Compound & Case & Method & Remark & Dopant formation energy with rock-salt SrO as source and monoclinic ZrO$_{2}$ as sink [eV per Sr] & ΔE$_{vac}$(doped) − ΔE$_{vac}$(undoped) with ΔE$_{vac}$ taken as dopant-side face minus far face [eV] \\
\hline
unsupported ($\bar{1}$11) nanosheet comprising 6 cationic layers of m-ZrO$_{2}$ (P21/c) & bare, doped with 1 Sr for Zr and 1 O vacancy per 44 Å² cell, dopants in the second cation layer & LDA on r2SCAN+rVV10 geometries & not checked against measurements & 0.925 & -0.17 \\